When a Cl-on-S substitution (site 2 of 2) in silver aluminum sulfide (Pna2_1, no. 33) (1/16 substitution) is calculated with DFT-r2SCAN, the a is 6.613 Å, the b-axis length is 8.123 Å, the lattice parameter c is 6.519 Å, the average distance from the dopant site to its 4 nearest neighbors is 2.849 Å and the change in average atomic volume is 2.701 %.

We ran vdW-DF on the (110) facet of SrLaAgIn (F-43m, no. 216) (8.2 Å thick film) and found that its WF is 2.48 eV.